| compound | symmetry | case | functional | remark | result |
|---|---|---|---|---|---|
| hydroxyl-covered (0001) face of alpha-Al₂O₃ with 15.3 bridged OH groups/nm² | - | band of the symmetric C-H stretch of CH2 bonded to C and Si (one mode per cell) at the reacting site after the step O-H* + Si(nPr)Cl3 → O-Si(nPr)Cl2* + HCl, 1.4 nm² supercell | rev-vdW-DF2 | such values missed their lab check in r2SCAN+rVV10; the product may have lower forms | harmonic wavenumber 2933 cm^-1 |
| amorphous InGaZnO₄ | - | Zn atom (bonded to 4 O; 3.95 Å from the defect) at an O vacancy holding one H (charge -1; as H on metal; the missing O was bonded to 2 Ga and 1 Zn; nearest metals Ga at 1.4 Å, Zn at 1.9 Å, Ga at 2.3 Å, Ga at 3.0 Å and Zn at 3.4 Å) | HSE06 on r²SCAN geometries | such values missed their lab check; a learned potential made the glass; it may ionize in a larger cell; metals trap two of the electrons, and in HSE06 such forms are almost never as stable as charge +1 | ⁶⁷Zn quadrupole coupling constant (C_Q) 16.9 MHz |
| tetragonal MoSi₂ (molybdenum disilicide) | I4/mmm | vacancy-assisted vanadium migration, on the Mo sublattice, in a pair with one Mo vacancy | RPBE on r²SCAN geometries | the same calculation in r2SCAN missed its lab check; may not be converged with the cell's size; an upper bound | activation energy of diffusion at a fixed vacancy concentration 5.81 eV |
| Si (silicon) | - | arsenic on a lattice site complexed with arsenic on a lattice site, total magnetic moment 1 μB for q = +1 and 0 μB for q = 0 | HISS | it has rearranged away from the named sites; the pair isn't bound at some charges; one vibration describes it poorly; such barriers missed their lab check, and real ones can be far lower | height of the crossing point above the initial-state minimum in the configuration coordinate diagram, hole capture at q = 0 0.07 eV |
| pristine hexagonal La₂O₃(0001) | - | reaction LaCl3* + NH3(g) → LaCl3(NH3)* at a top La atom (originally bonded to 6 O), surface unit cell of 1.20 nm² | HSE06-D3(BJ)//r²SCAN+rVV10 | not checked against measurements; a state may be metastable; the last uptake includes an O atom's return to its site | reaction energy of the ligand uptake step -0.44 eV |
| amorphous ZrF₄ | - | reaction Zr* + 4 F* + 4 HI(g) → Zr vacancy + ZrI4(g) + 4 HF(g) at a top Zr atom (originally bonded to 6 F), surface unit cell of 1.39 nm² | RPBE//r²SCAN+rVV10 | r2SCAN+rVV10 missed its lab check on which materials etch; one site of one small amorphous model | overall reaction energy, normalized per atom removed 2.73 eV |
| a-InGaZnO (In:Ga:Zn = 10:1:1) | - | O atom (bonded to 2 In and 1 Ga; 2.66 Å from the defect) at an O vacancy (charge +2; the missing O was bonded to 2 In and 1 Ga; nearest metals Ga at 2.1 Å, In at 2.4 Å, In at 2.4 Å, Zn at 2.9 Å and In at 3.5 Å) | r2SCAN meta-GGA | such values missed their lab check; a learned potential made the glass | ¹⁷O QCC (C_Q) 4.69 MHz; EFG asymmetry parameter η 0.75 |
| gaseous InH3(NCMe) | - | name: (acetonitrile)trihydridoindium | binary-encounter-Bethe (BEB) theory on Hartree-Fock orbitals with an ωB97M-V threshold | this method missed its lab check | maximum of the total ionization cross section σ_ion(E) for electron collisions 11.4 Å² |
| step H₂O* + Cl* → HCl* + OH* on Ru(0001) with a preadsorbed Cl coverage of 5.9 nm⁻² | - | 1.02 nm² surface supercell | rev-vdW-DF2 | this method missed its lab check on clean surfaces' barriers; the clean surface's value is doubtful | transition-state energy relative to that on the clean surface, both referenced to the gas phase 0.40 eV |
| orthorhombic TiSi₂ (titanium disilicide) | Cmcm | beryllium interstitial defect | optB86b-vdW on r²SCAN geometries | not checked against measurements | heat of solution of Be from bulk beryllium 1.64 eV |
| reactant complex (RC) for the ligand-exchange reaction NbI₅ + Al(CH₃)₂Cl → NbClI₄ + Al(CH₃)₂I in the gas phase | - | S = 0 | ωB97X-D3(BJ) | - | Nb–I distance (bond broken in the reaction) 2.76 Å; Nb–I Mayer BO (bond cleaved in the reaction) 0.93; Al–Cl distance (bond broken in the reaction) 2.15 Å; Al–Cl Mayer BO (bond cleaved in the reaction) 1.00; Nb–Cl distance (bond formed in the reaction) 4.30 Å; Nb-Cl Mayer bond order (bond formed by the reaction) 0.03 |
| surface reaction AlH₃Cl* → AlH₂Cl* + H* over η2-CuAl(001) (Al/Cu termination, b < c < a setting) | - | - | RPBE//rev-vdW-DF2 | - | activation barrier relative to the adsorbed reactant 0.63 eV |
| F-bearing amorphous HfO₂, rearranged | - | recoil ejection of HfF from the surface, 26.12 eV recoil along the outward surface normal applied to HfF as a unit, bridging ligands included, 4 Hf-O, 2 Hf-F and 1 F-Hf surface bonds, Hf 3.49 Å beneath the topmost atom, 1.19 nm² supercell, T = 0 K, single MD trajectory | r²SCAN molecular dynamics | a learned potential made the glass | angle between the HfF₃O velocity and the surface normal at the moment of escape 17 deg; parallel kinetic energy E∥ of HfF₃O on clearing the surface 0.31 eV; rotation-vibration kinetic energy of the HfF₃O fragment as it breaks free of the surface 1.76 eV; total kinetic energy of the slab atoms at the moment the HfF₃O comes clear 4.72 eV; max atomic displacement (slab atoms, at the time of HfF₃O escape) 2.49 Å |
| reaction Ru(chd)(CO)3* → Ru(cyclo[CH2CHCHCHCHCH])(CO)3* + H* on Al-terminated RuAl(100) precovered with 1.2 chd per nm² | - | 1.61 nm² cell, chd: 1,3-cyclohexadiene | rev-vdW-DF2 | this method missed its lab check on clean surfaces' barriers; it binds differently on the clean surface | transition-state energy relative to that on the clean surface, both referenced to the gas phase 0.39 eV |
| regular Ga–O bond near the SiO₂/GaN interface on the polar faces | - | 0.0 Å into the GaN from interface 1, the Ga face, (0001), of GaN against SiO2, total charge 0, reaction: among the atoms of Ga-O + HF, a step that breaks Ga-O, Ga-F and O-H and forms Ga-F, Ga-O and O-H | RPBE | one path at one site in one model; a more direct path may be much lower; may include a change elsewhere in the stack; not checked against measurements | barrier for the forward reaction 0.28 eV; backward barrier 1.03 eV |
| SiC | F-43m | in biaxial tension in (111), equal strains in the plane, free along its normal | DFT (PBEsol) | - | mean in-plane true stress σ∥ (biaxial ε = 24%) 45.7 GPa; mean in-plane true stress σ∥ (biaxial ε = 26%) 44.8 GPa |
| an O vacancy near the interface of Al2O3 on Ge(001) | - | 0.6 Å into the amorphous Al2O3 from interface 2, the lower (001) face of Ge against Al2O3, at a site bonded to 1 Al + 2 Ge | HISS | one site in one model; a metastable level in HSE06; includes a wider rearrangement of the stack; not converged with the cell's size; the same calculation in HSE06 missed its lab check | (-1/-2) charge transition level above the Ge VBM 0.42 eV |
| tetragonal IrO₂ (iridium oxide) | P4₂/mnm | rhenium interstitial migration | PBEsol on r²SCAN geometries | not checked against measurements | diffusion barrier along [001] 0.72 eV; migration barrier in all three dimensions 1.39 eV; highest saddle-point energy along the Re diffusion path relative to bulk Re 5.20 eV; true interstitial energy above the ground-state configuration on a host lattice site 0.29 eV; activation energy for migration as a true interstitial, with no stop on a host atom's site 0.43 eV |
| 2H-WSe2 | P63/mmc | N on Se's site next to N on Se's site, 2H polytype, at the measured lattice, charge 0, Cs symmetry, local vibrational mode: the 2nd highest of 8, shared by the defect's N and N | DFT (PBEsol) | - | harmonic wavenumber 588 cm^-1 |
| a-InGaZnO (In:Ga:Zn = 1:3:6) | - | O atom (neighbours Ga at 1.84 Å (which has 4 O), Zn at 1.93 Å (4 O), In at 2.21 Å (6 O); 3.0 Å from the defect) at an O vacancy (charge +2; the missing O was bonded to 1 Ga and 3 Zn; nearest metals Zn at 2.0 Å, Zn at 2.0 Å, Ga at 2.2 Å, Zn at 2.8 Å and Ga at 3.0 Å) | r2SCAN meta-GGA | such values missed their lab check; a learned potential made the glass; includes a lasting rearrangement of the glass; the sign means little, as η is near 1 | ¹⁷O QCC (C_Q) -3.67 MHz; EFG asymmetry parameter η 0.98 |
| amorphous In-Ga-Zn oxide (In:Ga:Zn = 2:1:1) | - | H atom (neighbours Ga at 1.57 Å (which has 3 O), Ga at 1.99 Å (4 O); nearest O at 2.46 and 2.49 Å) at an O vacancy with one H 2.4 Å away (charge 0; as H on metal; the missing O was bonded to 1 In and 2 Ga; the metals nearest to the vacant site are In at 1.8 Å, In at 2.4 Å, Ga at 2.6 Å, Zn at 3.0 Å and Ga at 3.5 Å) | HSE06 on r²SCAN geometries | a learned potential made the glass; this form is never the stable one in HSE06 | s-projected atomic spin population (PAW sphere) 0.009 electrons |
| dissociation of adsorbed AlI₃ into AlI₂* and I* on Al-terminated Al₃Ta(110) bearing 8.6 CH₃O per nm² | - | 1.4 nm² surface supercell | harmonic transition-state theory on optB88-vdW//rev-vdW-DF2 | the same calculation in rev-vdW-DF2 missed its lab check on clean surfaces' barriers; an adsorbed state may be short-lived; the layer has a lower arrangement that the search missed; the surface itself rearranges; only an estimate, as no saddle converged; may be too fast, as any rise to the separated fragments isn't counted | 200 °C forward rate constant, log10(k/s⁻¹) 5.9; 300 °C forward rate constant, log10(k/s⁻¹) 7.1; 400 °C forward rate constant, log10(k/s⁻¹) 7.9 |
| Si-Ge bond oxidation by H₂O₂ + F⁻ (aqueous, SiGe cluster model SiH(OH)₂-GeH₃) | - | extra explicit H2O: 3, etchant: 1 M and preassociated, oxidation: multistep | LC-ωPBE-D3(BJ)/SMD//B3LYP-D4 | this method missed its lab check | relative Gibbs energy of the pre-reactive complex (25 °C, separated reactants as zero) 9.2 kJ/mol; ΔG‡(TS1) vs. separated reactants (Si–F formation, 25 °C) 36.5 kJ/mol; ΔG of the first intermediate (adduct) vs. separated reactants at 25 °C 29.0 kJ/mol; Gibbs free energy change at 25 °C from the separated reactants to the second intermediate, with the bond broken and a new group bonded to the central atom 18.2 kJ/mol; Gibbs energy of the third transition state relative to the separated reactants (Ge-O forms, O-O breaks and 2 H transfers, 25 °C) 85.7 kJ/mol; Gibbs free energy of the product complex relative to the separated reactants at 25 °C -459.1 kJ/mol |
| non-crystalline In-Ga oxide of metal composition In:Ga = 2:1 | - | In atom (neighbours O at 2.08, 2.18, 2.19, 2.21 and 2.27 Å; H at 1.91 Å; nearest metal Ga at 3.11 Å; 1.91 Å from the defect) at an O vacancy holding two H (charge 0; as two H on metals; the missing O was bonded to 4 In; nearest metals In at 2.2 Å, In at 2.2 Å, In at 2.3 Å, In at 2.4 Å and Ga at 3.7 Å) | LAK on r²SCAN geometries | such values missed their lab check, which had only other elements; a learned potential made the glass | indium-115 quadrupolar coupling C_Q 142 MHz; EFG asymmetry parameter η 0.15 |